{"compound": "gas-phase silylation NbH3Cp2 + SiH4 → NbH2(SiH3)Cp2 + H2", "method": "transition-state theory with Eckart tunneling on ωB97M-V//ωB97X-D3(BJ)", "remark": "not checked against measurements; a lower saddle may exist", "log10 of the reaction probability per collision (100 °C, high-pressure limit)": -33.3, "log10 of the reaction probability per collision (200 °C, high-pressure limit)": -27.2, "log10 of the reaction probability per collision (300 °C, high-pressure limit)": -23.2, "log10 of the reaction probability per collision (400 °C, high-pressure limit)": -20.3}
{"compound": "amorphous indium zinc oxide with an atomic In:Zn ratio of 5:1", "system": "O atom (bonded to 2 In and 2 Zn at 1.97 to 2.27 Å), non-defective cell, melt-quench realization 3", "method": "HSE06 on r2SCAN geometries", "remark": "such values missed their lab check; a learned potential made the glass", "quadrupole coupling C_Q of ¹⁷O [MHz]": -2.70}
{"compound": "Mo(110)-supported Zn6 cluster", "system": "no chemical reaction with the support", "method": "r2SCAN+rVV10", "remark": "this method missed its lab check", "energy of the heaped or upright form less the flat-lying form [eV]": 1.01}
{"compound": "amorphous In-Ga oxide (In:Ga = 1:2)", "system": "O atom (bonded to 1 In and 2 Ga; to 2 In and 2 Ga without the defect; 2.47 Å from the defect) at interstitial H (charge +1; as a hydroxyl; nearest metals Ga at 2.5 Å, In at 2.9 Å, In at 2.9 Å, Ga at 3.0 Å and Ga at 3.2 Å)", "method": "DFT (r2SCAN)", "remark": "not checked against measurements; a learned potential made the glass; the structure isn't a minimum in HSE06; without the cell's charged background, about 0.2 eV higher per unit of positive charge; with the core hole its sign may differ", "initial-state O 1s binding-energy shift (relative to its element's mean in the defect-free film) [eV]": -0.89, "initial-state O 1s binding-energy shift (relative to the same atom without the defect) [eV]": -0.33}
{"compound": "rutile GeO2", "space_group": "P42/mnm", "system": "As on Ge's site, charge 0, spin 1/2, about D2h symmetry, nucleus: O with 2 Ge at 1.87 Å and 1 As at 1.95 Å, 1.95 Å from the atom with the most spin, mean of 2 alike", "method": "hybrid DFT (HSE06)", "remark": "this charge is never the stable one", "net p spin on the atom (in its PAW sphere) [electrons]": 0.052}
{"compound": "zinc-doped silicon (Fd-3m) with a substitutional dopant concentration of 3.9×10²⁰ cm⁻³ (0.781 at.%)", "system": "periodic dopants in charge state q = 0, undoped lattice parameters from r2SCAN, w/o SOC", "method": "TASK on r2SCAN geometries", "remark": "not checked against measurements; its carriers are neither clearly free nor bound; the valence band edge is ill-defined", "computed mean energy of the minority-spin impurity band in the gap (above the valence band edge) [eV]": 0.12, "computed bottom of the minority-spin impurity band in the gap (above the valence band edge) [eV]": 0.02, "computed top of the minority-spin impurity band in the gap (above the valence band edge) [eV]": 0.26, "filling of the minority-spin impurity band in the gap [%]": 30, "share on Zn of the minority-spin impurity band in the gap [%]": 12, "share on Zn's neighbors of the minority-spin impurity band in the gap [%]": 22}
{"compound": "CH₂CHCHCH₂ on Ir(100)", "system": "surface cell area 1.19 nm²", "method": "r2SCAN+rVV10//rev-vdW-DF2", "remark": "a forced packing, past saturation", "mean adsorption energy per adsorbate (negative if bound) (4.2 per nm²) [eV]": -2.46}
{"compound": "oxygen vacancy in amorphous indium–gallium–zinc oxide (In:Ga:Zn atomic ratio 3:1:1)", "system": "averaged across samples", "method": "r2SCAN + transition-state theory", "remark": "a learned potential made the glass; not checked against measurements", "log10 of the defect's diffusivity in cm²/s (charge +2, at 100 °C)": -19.0, "log10 of the defect's diffusivity in cm²/s (charge +2, at 200 °C)": -15.4}
{"compound": "reaction Ru(hfac)2(CO)2(g) + 6 HCOOH(g) → Ru(s) + 18 CO(g) + H2(g) + 12 HF(g)", "system": "hfac: hexafluoroacetylacetonate", "method": "r2SCAN+rVV10//rev-vdW-DF2", "remark": "this method missed its lab check, putting depositions too far uphill", "electronic reaction energy [eV]": 16.73, "reaction free energy with each gas at 1 bar (200 °C) [eV]": -2.83, "reaction free energy with each gas at 1 bar (300 °C) [eV]": -6.49, "reaction free energy with each gas at 1 bar (400 °C) [eV]": -10.15}
{"compound": "NiAl", "space_group": "Pm-3m", "system": "Ca migration by the vacancy mechanism, on Al's site, paired with a vacancy of Al", "method": "RPBE on r2SCAN geometries", "remark": "the same calculation in r2SCAN missed its lab check", "activation energy of diffusion at a fixed vacancy concentration [eV]": 1.41}
{"compound": "cleavage of the Sc–O bond of the scandium silicate cluster model Sc(OH)₂(H₂O)-OSi(OH)₃ by HF₂⁻ in water", "system": "microsolvated by 3 extra waters, 1 mol/L etchant, metal binds the entering ligand first", "method": "r2SCAN-D4/SMD//B3LYP-D4", "remark": "this method missed its lab check; includes the metal's uptake of water; the metal may hold too few waters; forms with a further bridge, which can be much lower, were left out", "Gibbs energy of the reactant complex relative to the separated reactants (25 °C) [kJ/mol]": -75.0, "Gibbs energy of the first transition state relative to the separated reactants (Sc-F forms, 25 °C) [kJ/mol]": -54.1, "Gibbs energy of the first intermediate relative to the separated reactants (with the bond whole and a new group other than water on the metal, 25 °C) [kJ/mol]": -100.4, "Gibbs energy of the second transition state relative to the separated reactants (Sc-F forms, 25 °C) [kJ/mol]": -69.3, "Gibbs energy of the second intermediate relative to the separated reactants (with the bond whole and a new group other than water on the metal, 25 °C) [kJ/mol]": -118.5, "Gibbs energy of the third transition state relative to the separated reactants (2 H transfers, 25 °C) [kJ/mol]": -105.4}
{"compound": "cubic OsAl", "space_group": "Pm3̄m", "system": "Sn diffusion by exchange with a vacancy, on the Al sublattice, in a pair with one Al vacancy", "method": "PBEsol on r2SCAN geometries", "remark": "the same calculation in r2SCAN missed its lab check; an upper bound", "activation energy of diffusion at a fixed vacancy concentration [eV]": 3.62}